Within non-SCC DFTB (tight binding), rock-salt SiC [Fm-3m] is found to have an energy relative to the R3m phase of 893.5 meV/atom.